Calculated properties

Q: What does RPBE ΔSCF on r2SCAN+rVV10 geometries give for a Cl atom (in Cl3Si; bonded to Si) of reacted SiCl4 (split into Cl3Si (on Ti) and Cl (on Ti)) on bare TiN(100) (coverage 0.86 per nm²) (remark: its lab check passed, but had no case like this; other products may be lower; a charge-transfer final state, so the main line may lie higher)?
A: The binding energy E_b of the chlorine 2p3/2 level with respect to the Fermi energy after calibration to one experimental line is 199.68 eV.

Task: estimate the harmonic transition-state theory on optB88-vdW//rev-vdW-DF2 result for the decomposition of surface-bound CH2C(C)CH2 to surface-bound CH2CC and CH2 on aluminum-terminated Al3Ta(110) (remark: the same calculation in rev-vdW-DF2 missed its lab check on barriers).
Answer: log10 of the forward rate constant in s⁻¹ at 200 °C -1.6, log10 of the forward rate constant in s⁻¹ at 300 °C 1.0, log10 of the forward rate constant in s⁻¹ at 400 °C 2.9 and common logarithm of the rate constant of the back reaction in s⁻¹ per site, at 300 °C and unit coverages 4.3

Task: estimate the RPBE result for the Σ3 (22-1)/(001)[1-10] asymmetric tilt grain boundary in bcc Mo (remark: the same calculation in r2SCAN missed its lab check).
Answer: specific grain boundary energy 1.243 J m-2

Q: What does ωB97M-V/SMD//B3LYP-D4 give for Si(OH)2F–OSiH3 + H2O (aqueous Si–O cleavage, SiO2 cluster model) (3 further explicit waters, in pure water, an alternative to the lowest path found, associative path) (remark: this method missed its lab check)?
A: The activation free energy at 25 °C (largest rise from the reactants or any earlier minimum) is 65.4 kJ/mol.

Task: estimate the transition-state theory on r2SCAN+rVV10 result for the reaction O-[C3H9Si]* + Ru(EtCp)2 → O-Ru(EtCp)* + [C3H9Si]EtCp (Ru(EtCp)2 = bis(ethylcyclopentadienyl)ruthenium) at a full inhibitor layer of (dimethylamino)trimethylsilane (bound by SiMe3(NMe2) + H* → SiC3H9* + C2H7N; 2.7 per nm²), less one molecule per cell, on amorphous Al2O3 surface with an OH density of 7.2 nm⁻² (1.11 nm² cell, gas at 10 Pa) (remark: not checked against measurements; one patch of a glass that a learned potential made; the slab has a lower form; with estimated vibrations).
Answer: log10 of the forward prefactor in s⁻¹ at 250 °C, with the adsorbed state as the initial state 11.9 and log10(k/s⁻¹) from the adsorbed state at 250 °C -23.0

Task: estimate the DFT (LDA) result for parallel bilayer WSe2 on the sliding pathway with initial state AbA BcB and final state AbA CaC (sites lettered from the bottom, anions in capitals) (remark: not checked against measurements).
Answer: monolayer 2D elastic constant C11 133.7 N/m and monolayer 2D elastic constant C12 23.4 N/m

Task: estimate the harmonic transition-state theory on rev-vdW-DF2 result for Al(N(CH3)2)I2* → AlI2* + N(CH3)2* on the Al-terminated Al3Ti(110) surface (remark: this method missed its lab check on barriers).
Answer: log10 of the forward rate constant in s⁻¹ at 200 °C 4.8, log10 of the forward rate constant in s⁻¹ at 300 °C 6.4, log10 of the forward rate constant in s⁻¹ at 400 °C 7.4, common logarithm of the rate constant of the back reaction in s⁻¹ per site, at 300 °C and unit coverages 7.5 and common logarithm of the reaction probability per molecule striking the surface from the gas at 300 °C 0.0

Task: estimate the r2SCAN+rVV10 result for an F atom (bonded to Hf; accepting an H bond from N; F-Hf 1.95 Å) of intact adsorbed HfF4 on amorphous Si3N4 with 4.3 NH2 and 4.3 NH per nm² (coverage 0.86 per nm²) (remark: one small patch, and a learned potential made the glass; the surface is metastable, as it has a lower form).
Answer: acceptor···H separation in the H bond accepted from N–H 2.05 Å and perpendicular height above the outermost heavy atom of the adsorbate-free substrate 0.5 Å

Q: What does r2SCAN+rVV10//rev-vdW-DF2 give for the reaction CH3NCN* → CH3N* + CN* on Si-terminated CoSi2(111) (remark: not checked against measurements)?
A: The ΔE of reaction with adsorbates at infinite separation is 0.49 eV.

Task: estimate the r2SCAN+rVV10 result for the etch step *Re + *Br → ReBr(g) (the Re is an adatom, and takes Br from the terrace) on Re(0001) at a terrace loading of 1.0 Br/nm² (1.05 nm² cell) (remark: not checked against measurements; the open-shell product is less sure).
Answer: reaction energy including product desorption 6.73 eV, ΔE_des of the gaseous product 6.35 eV and desorption energy of the gaseous product relative to its most stable adsorbed state found 6.78 eV

Task: estimate the hybrid DFT (HSE06) result for near-interfacial V_O in an amorphous Al2O3/In3GaZn2O8 bilayer, both layers amorphous (2.1 Å into the amorphous Al2O3 from interface 2, total charge +1, reaction: H in the O vacancy → the vacancy + H on a nearby anion) (remark: one path at one site in one model; not checked against measurements).
Answer: forward activation energy 2.89 eV

Task: estimate the hybrid DFT (HSE06) result for V_O with added H near the a-SiO2/a-InGaZnO4 interface (model 2) (1.7 Å into the amorphous SiO2 from interface 1) (remark: one site in one model; the passivant doesn't stay bonded at the defect).
Answer: spin-only total magnetic moment of the supercell, charge state +2 1 μ_B, distance from the H atom to its nearest bonded neighbor, O, in the +2 charge state 0.965 Å, IAO partial charge on H (charge state +2) 0.40 e and maximum on-site spin moment from Hirshfeld partitioning, on Si, charge state +2 0.68 μ_B

Q: What does CCSD(T)//ωB97X-D3(BJ) give for gaseous Ir(CO)(PF3) (name: carbonyl(trifluorophosphine)iridium) (remark: not checked against measurements; includes a large, rough spin-orbit shift)?
A: The adiabatic IP is 8.05 eV and the vertical EA is 1.50 eV.

Task: estimate the r2SCAN-D4//ωB97X-D3(BJ) result for the vapor-phase elimination of atomic Br from AsClBr to give AsCl (remark: not checked against measurements).
Answer: bond dissociation energy at 0 K 2.73 eV

Task: estimate the rev-vdW-DF2//r2SCAN+rVV10 result for the removal of one surface atom as Ni(g) on S/Ni(111) with 1.6 S atoms nm⁻² adsorbed on the originally clean surface (0.62 nm² cell) (remark: not checked against measurements; an upper bound; its electronic state is in doubt).
Answer: ΔE_rem (minimum over sites found, any ligands supplied by the surface) 5.80 eV

Task: estimate the DFT (r2SCAN) result for an In atom (bonded to 6 O; to 5 O without the defect; 3.96 Å from the defect) at an O vacancy holding one H (charge +1; as H on metal; the missing O was bonded to 1 In and 3 Zn; nearest metals Zn at 1.8 Å, In at 2.1 Å, Zn at 2.4 Å, Zn at 2.4 Å and In at 3.6 Å) in amorphous In-Ga-Zn oxide (In:Ga:Zn = 5:1:6) (remark: not checked against measurements; a learned potential made the glass; without the cell's charged background, about 0.2 eV higher per unit of positive charge; with the core hole its sign may differ).
Answer: In 1s binding energy shift in the initial-state approximation, relative to the In mean in the pristine film 0.22 eV and initial-state chemical shift of the In 1s XPS binding energy from the same atom's defect-free value -0.07 eV

Task: estimate the r2SCAN molecular dynamics result for one impact of a neutral 14.3 eV Xe atom on clean (111)-oriented platinum surface (incident at 45° from the normal, on a line that passes 1.61 Å from Pt at the top and 1.20 Å from Pt at the top, slab at 0 K, depths below the host's highest atom, negative above it) (remark: one trajectory, not a mean).
Answer: E_k(projectile) at t = 1.3 fs 14.36 eV, E_k(projectile) at t = 16.5 fs 14.40 eV, E_k(projectile) at t = 30.6 fs 14.43 eV, E_k(projectile) at t = 44.7 fs 14.34 eV, E_k(projectile) at t = 59 fs 13.67 eV and E_k(projectile) at t = 73.9 fs 11.72 eV

Q: What does ωB97M-V//ωB97X-D3(BJ) give for the gas-phase ion-pair formation e⁻ + Pt(CO) → Pt⁻ + CO⁺ + e⁻ (remark: not checked against measurements; includes a large, rough spin-orbit shift)?
A: The E_th (thermochemical, 0 K) is 15.00 eV.

Task: estimate the r2SCAN+rVV10//rev-vdW-DF2 result for crystalline HgI2 (molecular crystal, space group Cmc21, 2 formula units per primitive cell) (remark: the same calculation in rev-vdW-DF2 missed its lab check on differences between like compounds).
Answer: sublimation energy excluding zero-point and thermal contributions 89.9 kJ/mol and ΔH_sub(298 K) 86.3 kJ/mol

Task: estimate the LAK + Landauer transport result for the Ti-doped (10-11)[1-210] symmetric tilt grain boundary in hcp Ru (substituting for Ru, 1.52 solute atoms per nm²) (remark: the same calculation in r2SCAN missed its lab check on pure metals' clean boundaries; may not be converged).
Answer: ΔRA relative to the clean boundary 0.101 fΩ m², resistance–area product (RA) 0.389 fΩ m², mean probability of electron backscattering at the interface 38.8 % and Landauer conductance divided by cross-sectional area 0.9976 ×10¹⁵ S/m²

Task: estimate the harmonic transition-state theory on rev-vdW-DF2 result for the elementary step Mo(NH3)(CO)3* → Mo(CO)3* + NH3* on the Mo/N termination of β-Mo2N(001) (remark: this method missed its lab check on barriers; the program warned about an electronic state).
Answer: common logarithm of the rate constant of the back reaction in s⁻¹ per site, at 300 °C and unit coverages 8.3

Q: What does scalar-relativistic r2SCAN give for an isolated neutral K–Br atom pair (lowest electronic state found, relative to the separate atoms) (remark: not checked against measurements)?
A: The E_int at R = 0.5 Å is 1246.6 eV, the E_int at R = 0.6 Å is 703.3 eV, the E_int at R = 0.7 Å is 435.6 eV, the E_int at R = 0.8 Å is 285.3 eV, the E_int at R = 0.9 Å is 190.9 eV and the E_int at R = 1 Å is 128.0 eV.

Task: estimate the DFT (r2SCAN) result for an In atom (bonded to 5 O; to 6 O without the defect; 3.57 Å from the defect) at interstitial H (charge -1; as a hydroxyl; nearest metals Ga at 2.4 Å, Zn at 2.5 Å, Ga at 2.6 Å, Zn at 2.6 Å and Zn at 3.0 Å) in low-density non-crystalline InGaZnO4 (mass density 5.24 g/cm³) (remark: such values missed their lab check, which had only other elements; a learned potential made the glass; metals trap two of the electrons, and in HSE06 such forms are almost never as stable as charge +1; includes a lasting rearrangement of the glass).
Answer: ¹¹⁵In quadrupolar coupling constant C_Q -244 MHz and electric field gradient asymmetry parameter 0.89

Q: What does RPBE ΔSCF on r2SCAN+rVV10 geometries give for a C atom (bonded to 3 H and Si; one of 3 alike) of intact adsorbed SiMe3(NMe2) on bare Pnma-NiSi(010) (shortest cell edge along b) (coverage 0.89 per nm²) (remark: its lab check passed, but had no case like this; the thin slab distorts; the surface is metastable, as it has a lower form)?
A: The binding energy E_b of the carbon 1s level with respect to the Fermi energy after calibration to one experimental line is 284.51 eV.

Task: estimate the a collision-limit estimate on r2SCAN-D4//PBE0-D3(BJ) result for the gas-phase reaction Cr(CO)5(py) → Cr(CO)4(py) + CO (py: pyridine) (remark: not checked against measurements).
Answer: log10 of the upper limit to the high-pressure-limit rate constant (s⁻¹) at 200 °C 0.6, log10 of the upper limit to the high-pressure-limit rate constant (s⁻¹) at 300 °C 3.8 and log10 of the upper limit to the high-pressure-limit rate constant (s⁻¹) at 400 °C 6.0

Task: estimate the binary-encounter-Bethe (BEB) theory on Hartree-Fock orbitals with an ωB97M-V threshold result for gaseous Al(allyl)2 (name: bis(allyl)aluminium) (remark: not checked against measurements).
Answer: total EI cross section (8 eV) 0.371 Å², total EI cross section (10 eV) 1.19 Å², total EI cross section (12 eV) 2.33 Å², total EI cross section (15 eV) 4.23 Å², total EI cross section (20 eV) 8.09 Å² and total EI cross section (30 eV) 13.6 Å²

Task: estimate the DD-r2SCAN result for a pair made of a H interstitial and a H interstitial in o-hafnia (space group Pca2_1) (in its lowest form at each charge) (remark: the pair may not be bound; not checked against measurements).
Answer: minimum principal component of the elastic dipole tensor, charge state +2, Fermi level at the valence band maximum (positive for expansion) -1.7 eV, elastic dipole P_mid (intermediate eigenvalue, positive for outward expansion of the crystal), charge +2, E_F = VBM 5.3 eV and P_max(q = +2, E_F = E_VBM), largest eigenvalue of the elastic dipole tensor (positive = expansion) 11.2 eV

Q: What does DFT (r2SCAN) give for a Zn atom (bonded to 4 O; 3.62 Å from the defect) at interstitial H (charge -1; as H on metal; nearest metals In at 1.8 Å, In at 2.0 Å, In at 2.9 Å, In at 2.9 Å and In at 3.0 Å) in amorphous In-Zn oxide (In:Zn = 1:1) (remark: such values missed their lab check; a learned potential made the glass; usually not the lowest form at this charge)?
A: The ⁶⁷Zn NQCC (C_Q) is 21.8 MHz and the electric field gradient asymmetry parameter is 0.56.

Q: What does ωB97M-V//ωB97X-D3(BJ) give for the gas-phase dissociation Mo(allyl)2 → Mo(allyl) + allyl (remark: not checked against measurements; a ground state's spin is unsure)?
A: The bond dissociation energy at 0 K is 3.16 eV.

Task: estimate the rev-vdW-DF2 result for the loss of one F atom from adsorbed AlFI to the Al/Ir-terminated IrAl(110) surface, leaving AlI* and F*.
Answer: Al-F bond length in the transition state (breaking bond) 3.13 Å, modulus of the imaginary harmonic frequency of the transition structure on a rigid slab 26 cm⁻¹, q_Bader(ads) at the TS 0.22 e and ZPE(TS) − ZPE(reactant state) -0.02 eV

Q: What does DFT (r2SCAN) give for the Ti vacancy on Si/Ti-terminated FeB-type TiSi(010) (ideal cut) (remark: not checked against measurements; may include the magnetism of the slab's underside; uses lower magnetic states in which it wasn't relaxed; this ideal face wouldn't be stable in equilibrium)?
A: The effective formation energy at 300 °C relative to the stoichiometric bulk crystal is 0.49 eV.

Q: What does DFT (r2SCAN) give for Ag-for-Ru substitution in amorphous Ru50Ta50 (mean over sites) (remark: a learned potential made the glass)?
A: The Bader effective charge of Ag, positive for electron loss is -0.64 e, the atoms-in-molecules (AIM) volume of Ag is 16.3 Å^3, the μ(Ag) is 0.0 μ_B and the d_NN of Ag is 2.63 Å.